## zinc-blende boron monophosphide [F-43m], +2% strain along [110], no Poisson relaxation
r²SCAN results
ε(0): 8.8
experiment: unstrained BP (zincblende, F-43m): static permittivity = 11 (300 K)

## La4AlPt3Ge4 [C2]
optB86b-vdW results
remark: doubtful: it includes the strain energy of another functional's geometry
formation energy: -1.01 eV/atom